Computed values

Within r2SCAN+rVV10 with HSE06 band edges, Pm-3m SrTiO3(110) on Pnnm RuSb2(110) is found to have a valence band offset of the film with respect to the substrate of -2.62 eV and a conduction band offset of the film with respect to the substrate of 0.191 eV.
Within r2SCAN+rVV10 with HSE06 band edges, the CuGaS2 (101)/AlInP2 (100) [zincblende (110)] heterojunction is found to have a valence band offset of the film with respect to the substrate of 0.0142 eV and a conduction band offset of the film with respect to the substrate of 0.0110 eV.
Within r2SCAN+rVV10 with HSE06 band edges, the AlAs (110)/CuGaSe2 (101) heterojunction, fit 2 is found to have a valence band offset of the film with respect to the substrate of -0.345 eV and a conduction band offset of the film with respect to the substrate of 0.272 eV.
Within r2SCAN+rVV10 with HSE06 band edges, the hexagonal CuAlO2 (11-20)/MnTiO3 (01-12) heterojunction is found to have a valence band offset of the film with respect to the substrate of 0.431 eV and a conduction band offset of the film with respect to the substrate of 0.578 eV.
the Si2N2O (100)/Nb2O5 (100) heterojunction was studied in r2SCAN+rVV10 with HSE06 band edges, where its valence band offset of the film with respect to the substrate equals 0.675 eV and its conduction band offset of the film with respect to the substrate equals 3.22 eV.
P-3m1 MgCl2(0001) on C2/c CaGa4O7(100) was studied in r2SCAN+rVV10 with HSE06 band edges, where its valence band offset of the film with respect to the substrate equals -2.02 eV and its conduction band offset of the film with respect to the substrate equals 0.495 eV.
Within r2SCAN+rVV10 with HSE06 band edges, the YOF (0001)/SrTiN2 (001) heterojunction is found to have a valence band offset of the film with respect to the substrate of -4.33 eV and a conduction band offset of the film with respect to the substrate of 0.415 eV.
Within r2SCAN+rVV10 with HSE06 band edges, the GaSb (110)/Ta3N5 (001) heterojunction is found to have a valence band offset of the film with respect to the substrate of 1.20 eV and a conduction band offset of the film with respect to the substrate of -0.423 eV.
the NaF (100)/Ag3PS4 (100) heterojunction was studied in r2SCAN+rVV10 with HSE06 band edges, where its valence band offset of the film with respect to the substrate equals -3.37 eV and its conduction band offset of the film with respect to the substrate equals 3.17 eV.
Within r2SCAN+rVV10 with HSE06 band edges, the RbBr (100)/YN (100) heterojunction is found to have a valence band offset of the film with respect to the substrate of -3.44 eV and a conduction band offset of the film with respect to the substrate of 0.851 eV.
Within r2SCAN+rVV10 with HSE06 band edges, I41/a AgTcO4(001) on Fd-3m Si(100) is found to have a valence band offset of the film with respect to the substrate of -2.01 eV and a conduction band offset of the film with respect to the substrate of -0.613 eV.
Within r2SCAN+rVV10 with HSE06 band edges, the LiCl (100)/Sr3BiN (100) heterojunction is found to have a valence band offset of the film with respect to the substrate of -4.75 eV and a conduction band offset of the film with respect to the substrate of 2.42 eV.
the Bi12SiO20 (110)/Sc2O3 (110) heterojunction was studied in r2SCAN+rVV10 with HSE06 band edges, where its valence band offset of the film with respect to the substrate equals 0.730 eV and its conduction band offset of the film with respect to the substrate equals -1.59 eV.
the ZnSe (110)/SrTiO3 (100) heterojunction, fit 3 was studied in r2SCAN+rVV10 with HSE06 band edges, where its valence band offset of the film with respect to the substrate equals 0.845 eV and its conduction band offset of the film with respect to the substrate equals -0.149 eV.
P63mc CdSe(0001)B on R-3m Bi2Te2Se(0001), fit 2 was studied in r2SCAN+rVV10 with HSE06 band edges, where its valence band offset of the film with respect to the substrate equals 0.216 eV and its conduction band offset of the film with respect to the substrate equals 1.38 eV.
the KBr (100)/HgCdTe2 (001) [zincblende (100)] heterojunction was studied in r2SCAN+rVV10 with HSE06 band edges, where its valence band offset of the film with respect to the substrate equals -2.16 eV and its conduction band offset of the film with respect to the substrate equals 2.92 eV.